Calculated properties

PET-OMat-S (machine-learned potential) run on Ti2Mo2C3 (R3m) finished: c44 = 56.65 GPa, isotropic Poisson ratio (VRH) = 0.314, longitudinal sound speed in the polycrystalline material = 7.082 km s⁻¹, polycrystalline shear wave velocity = 3.691 km s⁻¹, θ_D from elastic constants = 545.8 K